Simulation summary

compound  space group  functional  total magnetic moment per atom [μ_B/atom]
Gd$_2$YH$_4$  I4/mmm, tetragonal  r2SCAN  2.31